Computed values

r2SCAN+U predicts that monoclinic CaYTi2O6 (Pc) has a calculated direct band gap of 0.83 eV.

hybrid DFT (HSE06) gives triclinic C9H9BrCuN5 (P-1) a calculated direct band gap of 3.59 eV and a calculated band gap in the presence of spin-orbit coupling of 3.56 eV.